First-principles data

We ran BLYP on CoIrGe4 (P4/mmm) and found that its density of states within about 0.2 eV of the Fermi level is 0.411 states/eV per atom.
When ordered AlTeBr0.25Cl0.25I0.5 (P1) is calculated with r2SCAN+D3(BJ), the volume is 35.3 Å³ per atom.